First-principles data

With DFT-PBEsol, we obtain for AlB2-type NbB$_{2}$ a density of states within about 0.2 eV of the Fermi level of 0.337 states/eV per atom and a mean Fermi velocity of 8.279 10⁵ m/s.
With DFT-PBE, we obtain for Fe$_{7}$Ga$_{5}$BSi$_{2}$ (Pmma) a formation energy of -0.16 eV per atom.
Calculations on Ca$_{2}$TiSnO$_{6}$ (Amm2) with rigid-ion Morse (force field) (remark: doubtful) yield a volume of 12.2 Å³ per atom.
With SevenNet-l3i5 (machine-learned potential), we obtain for Na3TaNb2O9 (P-3m1) (+3% biaxial strain in the (0001) plane, other dimensions held) an energy relative to the unstrained cell of 28.17 meV/atom and a mean in-plane stress, positive in tension of 11.12 GPa.
Calculations on Ga$_{3}$P$_{2}$As (P3m1) with DFT-PBE yield a volume of 21.9 Å³ per atom.
Calculations on Hf$_{5}$SiN$_{8}$ (F$\bar{4}$3m) with r²SCAN+rVV10 yield a hole mass (harmonic mean over directions) of 0.725 m_e.
With DFT-PBEsol, we obtain for VO$_{2}$ (P4$_{2}$/mnm) (using the NbO$_{2}$ cell parameters) a density of states within about 0.2 eV of the Fermi level of 0.683 states/eV per atom, a spin polarisation near the Fermi level of 99.33 % and a largest spin moment on one atom of 1.108 μB.
With DFT (LDA), we obtain for Mo2GaC MAX phase (P63/mmc) a density of states within about 0.2 eV of the Fermi level of 0.577 states/eV per atom.